Simulation summary

Formula, Space group, Functional, Remark, Result
Tm2CdS4 thiospinel, -, r2SCAN, 4f levels left out, linear pressure coefficient of E_g -12.5 meV/GPa; theoretical volumetric deformation potential of the energy gap 0.89 eV; theoretical volume deformation potential of the minimum direct band gap 0.89 eV; K 71.7 GPa
rhombohedral Li2SrPbBr6, R3, r2SCAN+rVV10, -, density-of-states mass of conduction electrons 0.89 m₀; N_c at 300 K 2.1e+19 cm^-3; E_CB2 − E_CB1 0.89 eV; hole eff. mass 2.2 m₀; effective hole mass for density of states calculations 5.7 m₀; valence-band effective DOS at 300 K 3.4e+20 cm^-3
tetragonal K4ThMo4O16, I41/a, r2SCAN, -, electron effective mass in the ab plane 2.4 m₀; effective electron mass in the c direction 3.9 m₀
tetragonal LaAuZnAl2, I-4m2, r2SCAN, -, shortest Au–Al distance 2.58 angstrom; shortest Zn–Al distance 2.58 angstrom; shortest La–Al distance 3.38 angstrom
orthorhombic Li6CdIn, Amm2, r2SCAN, -, interband ε_2 at 3 eV 5.4; interband ε_2 at 5 eV 3.0
monoclinic AuScS2, C2/c, r2SCAN + spin-orbit coupling, -, spin splitting ΔE_VB 0.00 meV; valence-band spin-splitting coefficient α 0.00 eV Å; conduction-band spin splitting Δ_c 0.00 meV; coefficient α of the linear-in-k spin splitting in the conduction band 0.00 eV Å
monoclinic La6PdAu2N, P21/c, r2SCAN, -, atomic volume 28.4 Å³ per atom
Ti2Cr3Si, R-3m, r2SCAN, -, reflectance at a wavelength of 450 nm 55 %; reflectance at a wavelength of 550 nm 62 %; reflectance at a wavelength of 633 nm 61 %; reflectance at a wavelength of 650 nm 62 %
Sr2Pb2HoCu3O8, P4/mmm, r2SCAN+U, -, "largest local spin moment inside an atomic sphere, neglecting 4f moments 0.59 μB"
Y2Cu4GaAl3, P-4m2, r2SCAN, -, real part ε_1 of the complex permittivity for 633 nm light -8.1; absorptive part ε_2 of the complex permittivity for 633 nm light 6.9
LaIrGe, I41md, r2SCAN, -, volume-normalised absorption cross-section of a small spherical particle in water over 400–700 nm 15 μm²/μm³; volume-normalised absorption cross-section of a small spherical particle in water over 700–1350 nm 5.7 μm²/μm³
monoclinic CaAgBr4, P21/c, r2SCAN+rVV10, -, effective hole mass parallel to b 2.7 m₀; m_h* at 7° from [101] 8.8 m₀; hole band mass in a direction inclined at 25° to [100] 18 m₀